r2SCAN+U+rVV10 predicts that Cl5PuV (P21/m) has a band centre from the valence band top (filled shells, Cl 3p) of -3.81 eV.
r2SCAN+rVV10 predicts that Cs2HgAlBr5 (I4mm) has a band centre from the valence band top (filled shells, Br 4p) of -1.66 eV.
r2SCAN+rVV10 gives Br4HgRbTl (P21/m) a band centre from the valence band top (filled shells, Hg 5d) of -5.64 eV, an electrons per atom (filled shells, Br 4p) of 5.5 and a band centre from the valence band top (filled shells, Br 4p) of -1.24 eV.
DFT (r2SCAN) predicts that Cr3Cu2S8Ta (Pmna) has a band centre from the valence band top (filled shells, S 3p) of -3.84 eV.